Calculated properties

With a model fitted to full electron-phonon transport (PBEsol, on bands fitted to HSE06's), we obtain for InGaO<sub>3</sub> II an n-type PF_max (averaged over directions, model fitted to full electron-phonon matrix elements) of 4.4 μW/(cm K²). With a model fitted to full electron-phonon transport (PBEsol, on bands fitted to HSE06's, with spin-orbit coupling), we obtain for 3R-tungsten diselenide (carriers: electrons) (remark: not converged) an n-type PF_max (averaged over directions, model fitted to full electron-phonon matrix elements) of 83 μW/(cm K²). Calculations on CuBe<sub>2</sub>BSe<sub>4</sub> [I-42m, No. 121] (carriers: electrons) with a model fitted to full electron-phonon transport (PBEsol, on bands fitted to HSE06's, with spin-orbit coupling) yield an n-type PF_max (averaged over directions, model fitted to full electron-phonon matrix elements) of 22 μW/(cm K²). Calculations on copper aluminum disulfide [Pna2<sub>1</sub>, No. 33] with a model fitted to full electron-phonon transport (PBEsol, on bands fitted to HSE06's) yield an n-type PF_max (averaged over directions, model fitted to full electron-phonon matrix elements) of 9.1 μW/(cm K²). With a model fitted to full electron-phonon transport (PBEsol, on bands fitted to HSE06's, with spin-orbit coupling), we obtain for silicon ditelluride [I-42d, No. 122] (carriers: electrons) an n-type PF_max (averaged over directions, model fitted to full electron-phonon matrix elements) of 6.2 μW/(cm K²). Calculations on HgZn2BeSe4 [I-4] (carriers: electrons) with a model fitted to full electron-phonon transport (PBEsol, on bands fitted to HSE06's) yield an n-type PF_max (averaged over directions, model fitted to full electron-phonon matrix elements) of 5.6 μW/(cm K²). With a model fitted to full electron-phonon transport (PBEsol, on bands fitted to HSE06's), we obtain for Zn<sub>2</sub>AuAlSe<sub>4</sub> [I-42m, No. 121] (carriers: electrons) an n-type PF_max (averaged over directions, model fitted to full electron-phonon matrix elements) of 6.0 μW/(cm K²). With a model fitted to full electron-phonon transport (PBEsol, on bands fitted to HSE06's), we obtain for 2H-silicon carbide an n-type PF_max (averaged over directions, model fitted to full electron-phonon matrix elements) of 79 μW/(cm K²).